formula	system	method	remark	result
nitrided SiO2 on Si(001)	Si dangling bond (backed by three Si) with added F (charge 0; 0.6 Å into the Si from the interface; nearest its centre are F at 0.8 Å, Si at 0.8 Å and Si at 2.7 Å) in a stack	PBEsol on HSE06 geometries	atoms' shifts narrowly missed their lab check; one small model of the interface	initial-state O 1s binding energy shift due to the defect, for a single atom 3.7 Å from the defect centre -0.01 eV; initial-state Si 2p binding energy shift due to the defect, for a single atom 3.7 Å from the defect centre -0.05 eV; initial-state Si 2p binding energy shift due to the defect, for a single atom 3.8 Å from the defect centre 0.02 eV; initial-state O 1s binding energy shift due to the defect, for a single atom 3.9 Å from the defect centre -0.02 eV; average initial-state Si 2p BE shift due to the defect for 2 atoms 3.9 Å from its center 0.01 eV; initial-state O 1s binding energy shift due to the defect, for a single atom 4.0 Å from the defect centre -0.04 eV
SiO₂/strained-Si₀.₇₅Ge₀.₂₅(110) (in-plane lattice constant of Si)	Si dangling bond (backed by two O and one Si) (charge 0; spin moment 1 μB; 1.4 Å into the amorphous SiO2 from the interface; nearest its centre are Si at 0.0 Å, O at 1.6 Å and O at 1.6 Å) in a stack	PBEsol on HSE06 geometries	atoms' shifts narrowly missed their lab check; one small model of the interface	initial-state O 1s binding energy shift due to the defect, for a single atom 3.7 Å from the defect centre 0.00 eV; average initial-state O 1s BE shift due to the defect for 3 atoms 3.8 Å from its center 0.03 eV; average initial-state O 1s BE shift due to the defect for 2 atoms 4.2 Å from its center 0.04 eV
amorphous Al2O3 between TiN(001) electrodes with 5.2 more O per nm²	O vacancy (1.9 Å into the amorphous Al2O3 from the electrode's outer plane; nearest its centre are Ti at 2.2 Å, Al at 2.3 Å and O at 2.5 Å) in a stack	PBEsol on r2SCAN geometries	atoms' shifts narrowly missed their lab check; one small model of the interface; the stack has a lower, rebuilt form	initial-state O 1s binding energy shift due to the defect, for a single atom 3.3 Å from the defect centre 0.50 eV; initial-state Ti 2p binding energy shift due to the defect, for a single atom 3.3 Å from the defect centre 0.18 eV; initial-state Ti 2p binding energy shift due to the defect, for a single atom 3.4 Å from the defect centre 0.17 eV; initial-state Al 2p binding energy shift due to the defect, for a single atom 3.4 Å from the defect centre 0.35 eV; initial-state O 1s binding energy shift due to the defect, for a single atom 3.4 Å from the defect centre -0.07 eV
SiO₂/GaN structure with polar interfaces	interstitial H (charge +1; 3.6 Å into the amorphous SiO2 from the interface at the N face (000-1) of GaN; nearest its centre are H at 0.0 Å, O at 1.0 Å and O at 1.8 Å) in a stack	PBEsol on HSE06 geometries	atoms' shifts narrowly missed their lab check; one small model of the interface	initial-state O 1s binding energy shift due to the defect, for a single atom 1.0 Å from the defect centre 2.86 eV; initial-state O 1s binding energy shift due to the defect, for a single atom 1.8 Å from the defect centre 1.31 eV; initial-state Si 2p binding energy shift due to the defect, for a single atom 2.4 Å from the defect centre 1.49 eV; initial-state Ga 2p binding energy shift due to the defect, for a single atom 2.5 Å from the defect centre 1.23 eV; initial-state Si 2p binding energy shift due to the defect, for a single atom 2.6 Å from the defect centre 0.77 eV; initial-state Si 2p binding energy shift due to the defect, for a single atom 2.7 Å from the defect centre 0.82 eV
Si4O5N2 on Si(001)	N vacancy (charge +1; 3.0 Å into the amorphous Si4O5N2 from the interface; nearest its centre are O at 0.1 Å, Si at 1.8 Å and Si at 1.8 Å) in a stack	PBEsol on HSE06 geometries	atoms' shifts narrowly missed their lab check; one small model of the interface; atoms move off their sites	initial-state O 1s binding energy shift due to the defect, for a single atom 3.2 Å from the defect centre 0.57 eV; initial-state Si 2p binding energy shift due to the defect, for a single atom 3.2 Å from the defect centre 0.79 eV; initial-state Si 2p binding energy shift due to the defect, for a single atom 3.3 Å from the defect centre 0.65 eV
HfO₂/SiO₂ gate stack on Si(110)	interstitial H (charge +1; 1.5 Å into the amorphous SiO2 from the SiO2/HfO2 interface nearest the channel's lower face; nearest its centre are H at 0.0 Å, O at 1.0 Å and Si at 2.2 Å) in a stack	PBEsol on HSE06 geometries	atoms' shifts narrowly missed their lab check; one small model of the interface	initial-state O 1s binding energy shift due to the defect, for a single atom 3.6 Å from the defect centre 0.79 eV; initial-state O 1s binding energy shift due to the defect, for a single atom 3.7 Å from the defect centre 0.37 eV; initial-state O 1s binding energy shift due to the defect, for a single atom 3.9 Å from the defect centre 0.62 eV
amorphous HfO₂ on an amorphous SiO₂ substrate	Ti on Hf's site (charge -1; spin moment 1 μB; at the interface; nearest its centre are Ti at 0.0 Å, O at 1.9 Å and O at 2.0 Å) in a stack	PBEsol on HSE06 geometries	atoms' shifts narrowly missed their lab check; one small model of the interface; includes a wider rearrangement of the stack	initial-state O 1s binding energy shift due to the defect, for a single atom 1.9 Å from the defect centre -0.32 eV; defect-induced O 1s XPS binding energy shift in the initial-state approximation for the one atom of the lower-valued of 2 types located 2.0 Å from the center of the defect 0.09 eV; initial-state ΔBE(O 1s) due to the defect (single atom, higher ΔBE of 2 site types 2.0 Å from defect center) 0.18 eV; initial-state O 1s binding energy shift due to the defect, for a single atom 2.1 Å from the defect centre -0.13 eV; initial-state O 1s binding energy shift due to the defect, for a single atom 2.2 Å from the defect centre -0.24 eV; initial-state O 1s binding energy shift due to the defect, for a single atom 2.4 Å from the defect centre -0.31 eV
a-HfO₂/a-SiO₂ capacitor with TiN(001) top and bottom electrodes and an extra 1.7 O atoms per nm²	C on O's site (2.1 Å into the amorphous HfO2 from the electrode's outer plane; nearest its centre are C at 0.0 Å, Ti at 1.9 Å and Hf at 2.0 Å) in a stack	PBEsol on r2SCAN geometries	atoms' shifts narrowly missed their lab check; one small model of the interface; includes a wider rearrangement of the stack	initial-state O 1s binding energy shift due to the defect, for a single atom 3.4 Å from the defect centre 0.04 eV; initial-state Hf 4f binding energy shift due to the defect, for a single atom 3.6 Å from the defect centre -0.07 eV; initial-state Ti 2p binding energy shift due to the defect, for a single atom 3.6 Å from the defect centre 0.05 eV
orthorhombic Hf₀.₅Zr₀.₅O₂(100) slab supported on non-crystalline Al₂O₃	interstitial H (charge -1; 2.3 Å into the amorphous Al2O3 from the interface; nearest its centre are H at 0.0 Å, Al at 1.7 Å and Al at 1.7 Å) in a stack	PBEsol on HSE06 geometries	atoms' shifts narrowly missed their lab check; one small model of the interface; the alloy is an ordered stand-in; includes a wider rearrangement of the stack; atoms move off their sites	defect-induced O 1s XPS binding energy shift in the initial-state approximation for the one atom of the lower-valued of 2 types located 2.6 Å from the center of the defect -0.47 eV; initial-state ΔBE(O 1s) due to the defect (single atom, higher ΔBE of 2 site types 2.6 Å from defect center) -0.03 eV; initial-state O 1s binding energy shift due to the defect, for a single atom 2.7 Å from the defect centre -0.13 eV; initial-state O 1s binding energy shift due to the defect, for a single atom 2.9 Å from the defect centre -0.16 eV; defect-induced Al 2p XPS binding energy shift in the initial-state approximation for the one atom of the lower-valued of 2 types located 3.0 Å from the center of the defect -0.67 eV; initial-state ΔBE(Al 2p) due to the defect (single atom, higher ΔBE of 2 site types 3.0 Å from defect center) -0.33 eV
amorphous SiO₂ on an amorphous InGaZnO₄ substrate	O vacancy with added 2 H (charge +4; 0.8 Å into the amorphous SiO2 from the interface; nearest its centre are H at 1.4 Å, H at 1.6 Å and O at 1.8 Å) in a stack	PBEsol on HSE06 geometries	atoms' shifts narrowly missed their lab check; one small model of the interface; includes a wider rearrangement of the stack; the passivant doesn't stay bonded at the defect	initial-state O 1s binding energy shift due to the defect, for a single atom 3.5 Å from the defect centre 0.80 eV; initial-state Ga 2p binding energy shift due to the defect, for a single atom 3.6 Å from the defect centre 0.81 eV; defect-induced In 3d XPS binding energy shift in the initial-state approximation for the one atom of the lower-valued of 2 types located 3.8 Å from the center of the defect 0.92 eV; initial-state ΔBE(In 3d) due to the defect (single atom, higher ΔBE of 2 site types 3.8 Å from defect center) 2.32 eV; defect-induced O 1s XPS binding energy shift in the initial-state approximation for the one atom of the lower-valued of 2 types located 3.8 Å from the center of the defect 0.94 eV; initial-state ΔBE(O 1s) due to the defect (single atom, higher ΔBE of 2 site types 3.8 Å from defect center) 1.11 eV
amorphous HfO2 on amorphous Al2O3	O vacancy (charge +2; 0.5 Å into the amorphous Al2O3 from the interface; nearest its centre are O at 1.5 Å, Hf at 2.0 Å and Al at 2.0 Å) in a stack	PBEsol on HSE06 geometries	atoms' shifts narrowly missed their lab check; one small model of the interface; includes a wider rearrangement of the stack	initial-state O 1s binding energy shift due to the defect, for a single atom 1.5 Å from the defect centre -0.20 eV; initial-state Hf 4f binding energy shift due to the defect, for a single atom 2.0 Å from the defect centre -0.06 eV; initial-state Al 2p binding energy shift due to the defect, for a single atom 2.0 Å from the defect centre 0.97 eV; initial-state O 1s binding energy shift due to the defect, for a single atom 2.3 Å from the defect centre 1.38 eV; initial-state O 1s binding energy shift due to the defect, for a single atom 2.4 Å from the defect centre 0.66 eV; initial-state Al 2p binding energy shift due to the defect, for a single atom 2.5 Å from the defect centre -0.34 eV
amorphous HfO₂/monolayer WSe₂ stack	O dangling bond (backed by two Hf) (charge -1; 1.6 Å into the amorphous HfO2 from the interface; nearest its centre are O at 0.0 Å, Hf at 2.0 Å and Hf at 2.0 Å) in a stack	PBEsol on HSE06+D3(BJ) geometries	atoms' shifts narrowly missed their lab check; one small model of the interface	initial-state O 1s binding energy shift due to the defect, for a single atom 0.0 Å from the defect centre -1.81 eV; average initial-state Hf 4f BE shift due to the defect for 2 atoms 2.0 Å from its center -0.53 eV; initial-state O 1s binding energy shift due to the defect, for a single atom 2.4 Å from the defect centre -0.37 eV; initial-state O 1s binding energy shift due to the defect, for a single atom 2.7 Å from the defect centre -0.34 eV; initial-state O 1s binding energy shift due to the defect, for a single atom 2.8 Å from the defect centre -0.14 eV; initial-state O 1s binding energy shift due to the defect, for a single atom 2.9 Å from the defect centre -0.30 eV
amorphous HfO₂ on an amorphous In₂O₃ substrate	O vacancy with added 2 H (charge +4; 2.1 Å into the amorphous In2O3 from the interface; nearest its centre are O at 0.9 Å, In at 1.8 Å and O at 1.9 Å) in a stack	PBEsol on HSE06 geometries	atoms' shifts narrowly missed their lab check; one small model of the interface; the passivant doesn't stay bonded at the defect	initial-state O 1s binding energy shift due to the defect, for a single atom 0.9 Å from the defect centre 0.99 eV; initial-state In 3d binding energy shift due to the defect, for a single atom 1.8 Å from the defect centre 0.71 eV; initial-state O 1s binding energy shift due to the defect, for a single atom 1.9 Å from the defect centre 1.99 eV; initial-state In 3d binding energy shift due to the defect, for a single atom 2.6 Å from the defect centre 0.74 eV; initial-state O 1s binding energy shift due to the defect, for a single atom 2.7 Å from the defect centre 0.99 eV; initial-state Hf 4f binding energy shift due to the defect, for a single atom 3.0 Å from the defect centre 0.87 eV
amorphous HfO2 between TiN(001) electrodes with 5.2 more O per nm²	O vacancy (4.2 Å into the amorphous HfO2 from the electrode's outer plane; nearest its centre are O at 0.2 Å, Hf at 1.9 Å and Hf at 2.1 Å) in a stack	PBEsol on r2SCAN geometries	atoms' shifts narrowly missed their lab check; one small model of the interface; the stack has a lower, rebuilt form; includes a wider rearrangement of the stack; atoms move off their sites; the defect has rebonded away from its first site	initial-state O 1s binding energy shift due to the defect, for a single atom 3.3 Å from the defect centre 0.09 eV; average initial-state O 1s BE shift due to the defect for 3 atoms 3.5 Å from its center 0.11 eV; initial-state O 1s binding energy shift due to the defect, for a single atom 3.6 Å from the defect centre 0.13 eV
o-phase Hf₀.₅Zr₀.₅O₂ with W(001) top and bottom electrodes and 6.0 added O per nm²	O vacancy (3.9 Å into the orthorhombic Hf0.5Zr0.5O2 from the electrode's outer plane that the polarization points away from; nearest its centre are O at 2.0 Å, O at 2.1 Å and O at 2.1 Å) in a stack	PBEsol on r2SCAN geometries	atoms' shifts narrowly missed their lab check; one small model of the interface; the stack has a lower, rebuilt form; includes a wider rearrangement of the stack	initial-state O 1s binding energy shift due to the defect, for a single atom 2.6 Å from the defect centre 0.02 eV; defect-induced O 1s BE shift without final-state effects (mean of 2 atoms 2.8 Å from the defect center, lower signed value of the 2 site types there) 0.00 eV; initial-state ΔBE(O 1s) due to the defect (single atom, higher ΔBE of 2 site types 2.8 Å from defect center) 0.05 eV; defect-induced O 1s XPS binding energy shift in the initial-state approximation for the one atom of the lower-valued of 2 types located 2.9 Å from the center of the defect 0.07 eV; initial-state ΔBE(O 1s) due to the defect (single atom, higher ΔBE of 2 site types 2.9 Å from defect center) 0.22 eV; initial-state O 1s binding energy shift due to the defect, for a single atom 3.0 Å from the defect centre -0.02 eV
HfO₂/SiO₂/strained-Si₀.₇₅Ge₀.₂₅(001) stack (Si in-plane lattice parameter)	Si dangling bond (backed by one Ge, one O and one Si) with P in place of the Si (charge 0; 0.5 Å into the Si0.75Ge0.25 from the Si0.75Ge0.25/SiO2 interface at the channel's upper face; nearest its centre are P at 0.0 Å, O at 1.7 Å and Si at 2.3 Å) in a stack	PBEsol on HSE06 geometries	atoms' shifts narrowly missed their lab check; one small model of the interface; the alloy is an ordered stand-in	initial-state O 1s binding energy shift due to the defect, for a single atom 1.7 Å from the defect centre 0.32 eV; initial-state Si 2p binding energy shift due to the defect, for a single atom 2.3 Å from the defect centre 0.26 eV; initial-state Ge 2p binding energy shift due to the defect, for a single atom 2.3 Å from the defect centre 0.19 eV; initial-state O 1s binding energy shift due to the defect, for a single atom 3.0 Å from the defect centre -0.06 eV; initial-state Si 2p binding energy shift due to the defect, for a single atom 3.2 Å from the defect centre 0.06 eV; initial-state O 1s binding energy shift due to the defect, for a single atom 3.3 Å from the defect centre -0.05 eV
amorphous Al2O3 on β-Ga2O3(-201)	O vacancy with added F (charge +1; 0.9 Å into the amorphous Al2O3 from the interface; nearest its centre are F at 0.0 Å, Al at 1.8 Å and Al at 1.8 Å) in a stack	PBEsol on HSE06 geometries	atoms' shifts narrowly missed their lab check; one small model of the interface; the glass has partly ordered	initial-state O 1s binding energy shift due to the defect, for a single atom 3.3 Å from the defect centre 0.52 eV
amorphous ZrO₂ on an amorphous Al₂O₃ substrate	O vacancy (charge +1; spin moment 1 μB; 3.1 Å into the amorphous ZrO2 from the interface; nearest its centre are Zr at 2.4 Å, Zr at 2.4 Å and O at 2.5 Å) in a stack	PBEsol on HSE06 geometries	atoms' shifts narrowly missed their lab check; one small model of the interface; includes a wider rearrangement of the stack	initial-state O 1s binding energy shift due to the defect, for a single atom 3.0 Å from the defect centre 0.05 eV; initial-state O 1s binding energy shift due to the defect, for a single atom 3.2 Å from the defect centre -0.02 eV; defect-induced O 1s BE shift without final-state effects (mean of 2 atoms 3.3 Å from the defect center, lower signed value of the 2 site types there) 0.03 eV; initial-state ΔBE(O 1s) due to the defect (single atom, higher ΔBE of 2 site types 3.3 Å from defect center) 0.16 eV; defect-induced O 1s XPS binding energy shift in the initial-state approximation for the one atom of the lower-valued of 2 types located 3.6 Å from the center of the defect -0.03 eV; initial-state ΔBE(O 1s) due to the defect (single atom, higher ΔBE of 2 site types 3.6 Å from defect center) 0.13 eV
amorphous Al₂O₃ on an amorphous InGaZnO₄ substrate	O vacancy with added N (charge +3; spin moment 2 μB; 2.7 Å into the amorphous InGaZnO4 from the interface; nearest its centre are N at 0.0 Å, O at 1.2 Å and Ga at 2.0 Å) in a stack	PBEsol on HSE06 geometries	atoms' shifts narrowly missed their lab check; one small model of the interface; includes a wider rearrangement of the stack; atoms move off their sites	initial-state O 1s binding energy shift due to the defect, for a single atom 1.2 Å from the defect centre 3.81 eV; initial-state Ga 2p binding energy shift due to the defect, for a single atom 2.0 Å from the defect centre 0.73 eV; initial-state In 3d binding energy shift due to the defect, for a single atom 2.3 Å from the defect centre 0.94 eV; initial-state O 1s binding energy shift due to the defect, for a single atom 2.8 Å from the defect centre 0.39 eV; defect-induced O 1s XPS binding energy shift in the initial-state approximation for the one atom of the lower-valued of 2 types located 3.0 Å from the center of the defect -0.07 eV; initial-state ΔBE(O 1s) due to the defect (single atom, higher ΔBE of 2 site types 3.0 Å from defect center) 0.81 eV
amorphous Al2O3 on amorphous In3GaZn2O8	O vacancy with added 2 H (charge +2; 2.0 Å into the amorphous In3GaZn2O8 from the interface; nearest its centre are H at 1.2 Å, O at 1.2 Å and H at 1.3 Å) in a stack	PBEsol on HSE06 geometries	atoms' shifts narrowly missed their lab check; one small model of the interface; includes a wider rearrangement of the stack; the passivant doesn't stay bonded at the defect	initial-state O 1s binding energy shift due to the defect, for a single atom 3.6 Å from the defect centre 0.26 eV; initial-state Al 2p binding energy shift due to the defect, for a single atom 3.6 Å from the defect centre 0.32 eV; initial-state Zn 2p binding energy shift due to the defect, for a single atom 3.7 Å from the defect centre 0.60 eV; initial-state Zn 2p binding energy shift due to the defect, for a single atom 3.9 Å from the defect centre 0.36 eV; defect-induced O 1s XPS binding energy shift in the initial-state approximation for the one atom of the lower-valued of 2 types located 4.0 Å from the center of the defect 0.41 eV; initial-state ΔBE(O 1s) due to the defect (single atom, higher ΔBE of 2 site types 4.0 Å from defect center) 1.02 eV
amorphous HfO₂/monolayer MoS₂ stack	O dangling bond (backed by two Hf) (charge -1; 1.2 Å into the amorphous HfO2 from the interface; nearest its centre are O at 0.0 Å, Hf at 1.9 Å and Hf at 2.0 Å) in a stack	PBEsol on HSE06+D3(BJ) geometries	atoms' shifts narrowly missed their lab check; one small model of the interface	initial-state O 1s binding energy shift due to the defect, for a single atom 3.8 Å from the defect centre -0.37 eV; initial-state O 1s binding energy shift due to the defect, for a single atom 3.9 Å from the defect centre -0.13 eV; initial-state Hf 4f binding energy shift due to the defect, for a single atom 4.0 Å from the defect centre -0.19 eV
amorphous HfO₂ on an amorphous InGaZnO₄ substrate	O vacancy (charge +2; 5.2 Å into the amorphous InGaZnO4 from the interface; nearest its centre are In at 2.1 Å, O at 2.2 Å and O at 2.4 Å) in a stack	PBEsol on HSE06 geometries	atoms' shifts narrowly missed their lab check; one small model of the interface; includes a wider rearrangement of the stack; atoms move off their sites	initial-state O 1s binding energy shift due to the defect, for a single atom 2.7 Å from the defect centre 0.58 eV; initial-state O 1s binding energy shift due to the defect, for a single atom 2.8 Å from the defect centre 0.72 eV; initial-state Ga 2p binding energy shift due to the defect, for a single atom 2.9 Å from the defect centre -0.14 eV; initial-state O 1s binding energy shift due to the defect, for a single atom 3.1 Å from the defect centre 0.26 eV; initial-state O 1s binding energy shift due to the defect, for a single atom 3.3 Å from the defect centre 0.43 eV; initial-state O 1s binding energy shift due to the defect, for a single atom 3.5 Å from the defect centre 0.31 eV
Al₂O₃/Al₀.₂₅Ga₀.₇₅N(0001) interface	N vacancy (charge +3; 1.5 Å into the Al0.25Ga0.75N from the interface at the Ga face (0001) of Al0.25Ga0.75N; nearest its centre are O at 0.1 Å, Ga at 1.9 Å and Al at 2.0 Å) in a stack	PBEsol on HSE06 geometries	atoms' shifts narrowly missed their lab check; one small model of the interface; the glass has partly ordered; includes a wider rearrangement of the stack; atoms move off their sites	initial-state O 1s binding energy shift due to the defect, for a single atom 0.1 Å from the defect centre 2.50 eV; initial-state Ga 2p binding energy shift due to the defect, for a single atom 1.9 Å from the defect centre 1.93 eV; initial-state Al 2p binding energy shift due to the defect, for a single atom 2.0 Å from the defect centre 1.30 eV; initial-state Ga 2p binding energy shift due to the defect, for a single atom 2.0 Å from the defect centre 1.16 eV; initial-state Ga 2p binding energy shift due to the defect, for a single atom 2.2 Å from the defect centre 1.41 eV; initial-state O 1s binding energy shift due to the defect, for a single atom 2.9 Å from the defect centre 0.94 eV
SiO₂ film on Si₃N₄	O vacancy (charge -1; spin moment 1 μB; 2.7 Å into the amorphous SiO2 from the interface; nearest its centre are Si at 1.7 Å, Si at 1.7 Å and O at 2.6 Å) in a stack	PBEsol on HSE06 geometries	atoms' shifts narrowly missed their lab check; one small model of the interface	initial-state O 1s binding energy shift due to the defect, for a single atom 3.3 Å from the defect centre -0.50 eV; initial-state Si 2p binding energy shift due to the defect, for a single atom 3.5 Å from the defect centre -0.92 eV; initial-state O 1s binding energy shift due to the defect, for a single atom 3.5 Å from the defect centre -0.80 eV; defect-induced Si 2p XPS binding energy shift in the initial-state approximation for the one atom of the lower-valued of 2 types located 3.6 Å from the center of the defect -1.05 eV; initial-state ΔBE(Si 2p) due to the defect (single atom, higher ΔBE of 2 site types 3.6 Å from defect center) -0.74 eV; defect-induced O 1s XPS binding energy shift in the initial-state approximation for the one atom of the lower-valued of 2 types located 3.7 Å from the center of the defect -0.82 eV